First-principles data

Task: estimate the PBEsol result for neutral interstitial chlorine in Cs$_2$ClI [R-3m] (28-atom cell, from the pure elements) (remark: doubtful: it includes the strain energy of another functional's geometry).
Answer: E$_{form}$ 0.58 eV

Q: What does PBEsol give for a neutral selenium-site vacancy (next to 3 Fe and 3 Mn) in Mn$_2$FeSSe$_2$ [P3m1] (24-atom cell, from the pure elements)?
A: The E$_{form}$ is 2.06 eV.